DFT results

[DFT-PBEsol] PbGe11 [P3m1], neutral Ge vacancy (site 5 of 11), 48-atom cell: density of states within about 0.4 eV of the Fermi level = 0.175 states/eV per atom